Q: What does r²SCAN give for the C_Si–B_Si complex in 4H-silicon carbide in #186 (4H polytype, charge +1, on the Si site with 4 C at 1.88 to 1.89 Å) (remark: such values missed their lab check; the frozen core may make Si's shifts 10 to 20% too large)?
A: The initial-state Si 2p BE shift vs. pristine bulk (one atom at 2.5 Å from the defect center, lower-valued of 2 distinct environments there) is 0.36 eV, the Si 2p BE shift vs. defect-free bulk in the initial-state approximation (single atom 2.5 Å from the defect centre, higher-valued of 2 environments at this distance) is 0.42 eV, the Si 2p binding-energy shift from the defect-free crystal in the initial-state approximation (average of 2 atoms 2.8 Å from the defect center) is 0.59 eV, the initial-state Si 2p BE shift vs. pristine bulk (one atom at 3.8 Å from the defect center, lower-valued of 2 distinct environments there) is 0.36 eV, the Si 2p BE shift vs. defect-free bulk in the initial-state approximation (single atom 3.8 Å from the defect centre, higher-valued of 2 environments at this distance) is 0.42 eV and the Si 2p binding-energy shift from the defect-free crystal in the initial-state approximation (average of 2 atoms 4.1 Å from the defect center) is 0.33 eV.